Crystal & Case & Theory & Remark & Total energy relative to the wurtzite-structure film [meV per formula unit] \\
\hline
GaN, layered hexagonal, buckling suppressed by constraint, cation-site dopants Zn (8.33%) and Ti (8.33%) & wz (0001) in-plane lattice, ε$_∥$ = 0%, 1 SQS, Ga$_{40}$Zn$_4$Ti$_4$N$_{48}$ & LDA & not checked against measurements & 462.1 \\
layered hexagonal Al$_{0.75}$Sc$_{0.25}$N with Zr donors on 6.25% of the cation sublattice and compensating metal-site vacancies on 2.08% of it, flat layers imposed & wz (0001) in-plane lattice, ε$_∥$ = -1%, 1 SQS, Al$_{32}$Sc$_{12}$Zr$_3$N$_{48}$ & HSE06 on r2SCAN+rVV10 geometries & not checked against measurements & 253.3 \\